First-principles data

LiGaSeS (I212121) by HISS+SOC → polycrystalline longitudinal sound velocity 4.616 km s⁻¹, polycrystalline transverse sound velocity 2.541 km s⁻¹, elastic Debye temperature θ$_D$ 304.2 K
Cs2Cd2SnTe4 (C2/m), -1% uniaxial strain along [100] by MACE-MPA-0 (machine-learned potential) → energy relative to the unstrained structure 0.360 meV per atom, σ (uniaxial, tension positive) -0.291 GPa